| Formula | Symmetry | System | Theory | Remark | Result | expt. |
|---|---|---|---|---|---|---|
| Ba2AlTaO6 | Fm-3m | - | vdW-DF-cx | without LO-TO splitting | highest zone-center phonon 778 cm-1 | - |
| Ca₂IrCuN₂ | Pmmm | - | HSE06 | - | calculated band gap 0.00 eV | - |
| rock-salt SrO | Fm-3m | +0.8% biaxial strain in the (001) plane | r2SCAN+D3(BJ)-ATM | - | energy relative to the unstrained cell 1.408 meV/atom; mean in-plane stress, positive in tension 1.622 GPa | - |
| MnFeB₂ | Amm2 | +3% (001) biaxial strain | r2SCAN | - | lattice constant a 3.016 Å; lattice constant b 3.051 Å; lattice constant c 7.563 Å; density 6.318 g/cm³; mean distance to the nearest neighbour 1.989 Å; shortest distance from Fe to its first shell of neighbours 2.181 Å | - |
| WNi3In2 | P4/mmm | - | PBEsol | - | elastic constant C33 204.8 GPa; elastic constant C44 92.06 GPa; Poisson's ratio (Hill average) 0.348; longitudinal speed of sound in a polycrystal 4.669 km/s; transverse speed of sound in a polycrystal 2.252 km/s; elastic Debye temperature 311.4 K | - |
| Zr₃Mo₂ | R-3m | - | r2SCAN | - | resistivity at 300 K 54.4 μΩ cm | - |
| Zr₂InAs | Cm | - | r2SCAN | - | calculated band gap 0.00 eV | - |
| Sb₂SSeTe | P2₁/m | +3% (010) biaxial strain | evGW@r2SCAN | - | calculated band gap 0.72 eV | - |
| hcp Ag | P6₃/mmc | - | PET-OMat-S (machine-learned potential) | without LO-TO splitting | highest zone-center phonon 158 cm-1 | - |
| Y₂Rh₃Al | R-3m | - | LAK | - | density of states within about 0.2 eV of the Fermi level 0.425 states/eV per atom | - |
| chalcopyrite CuGaS₂ | I-42d | - | HSE06 | - | density 4.324 g/cm³; mean distance to the nearest neighbour 2.301 Å; lattice constant a 5.365 Å; lattice constant c 10.53 Å; mean distance from S to its 4 nearest neighbours 2.309 Å | density 4.369 g/cm³ (single crystal), a = 5.35 Å (chalcopyrite, 300 K) |
| Ti₂Ge₅C₇ | R3m | fixed Ti₂Si₅C₇ cell | HSE06 | - | lowest optical phonon at the zone centre (negative if imaginary) 43.65 cm⁻¹ | - |